According to r²SCAN, As₄Co₆Ti (P6̄m2) has an arsenic 4p occupation number per atom of 3.7 and an occupied As 4p band center relative to the Fermi level of -5.31 eV.

At the r²SCAN level, AlFe₂Si (P4/mmm) shows a volume-normalised absorption cross-section of a small spherical particle in water over 400–700 nm of 14 μm²/μm³ and a volume-normalised absorption cross-section of a small spherical particle in water over 700–1350 nm of 9.3 μm²/μm³.

According to r²SCAN, Hf2NbNi (P4/mmm) has a mean Bader basin volume V_Bader of Hf of 16.0 Å³, a mean Bader basin volume V_Bader of Nb of 21.7 Å³ and a mean Bader basin volume V_Bader of Ni of 18.0 Å³.

At the r²SCAN level, Ca₂Ge₃Pt₅ (Ibam) shows a platinum 5d occupation number per atom of 9.1, an occupied Pt 5d band center relative to the Fermi level of -3.74 eV, a germanium 4s occupation number per atom of 1.5, an occupied Ge 4s band center relative to the Fermi level of -9.26 eV, a germanium 4p occupation number per atom of 3.0 and an occupied Ge 4p band center relative to the Fermi level of -4.14 eV.

According to r²SCAN+rVV10, BaBiSb (Cmcm) has a mean Bader basin volume V_Bader of Ba of 28.3 Å³, a mean Bader basin volume V_Bader of Bi of 40.4 Å³ and a mean Bader basin volume V_Bader of Sb of 38.9 Å³.

At the r²SCAN level, Co₆MoV (P6̄m2) shows a μ_V of -1.00 μB and a μ_Mo of -0.39 μB.

At the r²SCAN level, ScZrZnGa (F-43m) shows a gallium 4s occupation number per atom of 1.2, an occupied Ga 4s band center relative to the Fermi level of -6.84 eV, a gallium 4p occupation number per atom of 2.7 and an occupied Ga 4p band center relative to the Fermi level of -2.54 eV.

At the r²SCAN+rVV10 level, H₇NaO₁₆S₄ (P1) shows a ratio of bulk to shear moduli (K/G) of 1.84, a longitudinal wave velocity of 3.98 km s⁻¹, a sound velocity vT (shear mode) of 2.24 km s⁻¹, an average sound velocity of 2.49 km s⁻¹, a Debye temperature θD of 335 K and a minimum lattice thermal conductivity κ_min of 0.96 W/mK.